When the reaction O-WCl4* + NH3 → O-WCl3(NH2)* + HCl (co-reactant's ligand exchange; following O-H* + WCl5 → O-WCl4* + HCl; the grafted W is bonded to one O and one OH of the surface) on alpha-cristobalite SiO2 (101) surface, single silanol coverage 4.9 /nm² (lateral cell area of 1.63 nm²) is calculated with transition-state theory on RPBE//r²SCAN+rVV10 (remark: r2SCAN+rVV10 missed its lab check on barriers; a lower path may exist; the saddle may be that of another motion), the log10 of the rate constant of crossing the barrier in s⁻¹ (from the adsorbed state, 100 °C) is 0.5, the log10 of the rate constant of crossing the barrier in s⁻¹ (from the adsorbed state, 200 °C) is 3.4, the log10 of the rate constant of crossing the barrier in s⁻¹ (from the adsorbed state, 300 °C) is 5.4 and the log10 of the rate constant of crossing the barrier in s⁻¹ (from the adsorbed state, 400 °C) is 6.8.